First-principles data

According to PET-OMat-S (machine-learned potential), FePO3 [R3m] ((0001) plane strained biaxially by -1.5%, remaining dimensions unchanged) has an E_strain of 5.461 meV/atom and a mean in-plane stress σ_∥ (positive = tensile) of -4.438 GPa.
At the r2SCAN meta-GGA level, TaMoC2 [R-3m] (+1.2% biaxial strain in the (10-10) plane) (remark: doubtful: it includes the strain energy of another functional's geometry) shows an E_strain of 0.271 meV/atom.
At the DFT (PBE) level, SiGe [Pnma] (+2% uniaxial strain along [010]) shows an E_strain of 3.862 meV/atom and a σ (uniaxial, tension positive) of 2.780 GPa.
At the PET-OMAD-S (machine-learned potential) level, Na2TaNbO6 [P4/m] (under biaxial strain of +1% in the (001) plane) shows an E_strain of 1.993 meV/atom and a mean in-plane stress σ_∥ (positive = tensile) of 2.622 GPa.
According to MACE-MPA-0+D3(BJ) (machine-learned potential), InAlN2 [Cm] (+1.5% axial strain in the [100] direction) has an E_strain of 1.841 meV/atom and a σ (uniaxial, tension positive) of 3.062 GPa.
At the DFT (PBEsol) level, cubic cesium hexafluoroaluminate (+1% strain along [110], no Poisson relaxation) shows an E_strain of 0.309 meV/atom and a σ (uniaxial, tension positive) of 0.472 GPa.
According to PET-OMat-S (machine-learned potential), TaSi3C2Ge2 [Pm] (-0.8% uniaxial strain along [100]) has an E_strain of 0.562 meV/atom and a σ (uniaxial, tension positive) of -1.608 GPa.
At the DFT (PBE) level, Sn2Ge2SeTe3 [Cm] (+1.5% axial strain in the [001] direction) shows an E_strain of 0.526 meV/atom and a σ (uniaxial, tension positive) of 0.401 GPa.